First-principles data

Calculations on a surface Ta atom (bonded to 2 H and 10 Ta, and to C and Si of the adsorbate; 0.2 Å above the adsorbate-free surface's top heavy atom) beside reacted SiHMe3 (split into C3H9Si (on Ta) and H (on Ta)) on clean Ta(110) surface (surface coverage 0.81 nm⁻²) with r2SCAN+rVV10 (remark: other products may be lower) yield a shortest bond length Ta-H of 2.03 Å, a longest bond length Ta-H of 2.17 Å, a shortest bond length Ta-Ta of 2.82 Å, a longest bond length Ta-Ta of 3.39 Å, a bond length Ta-C (to the adsorbate) of 2.63 Å and a bond length Ta-Si (to the adsorbate) of 2.78 Å.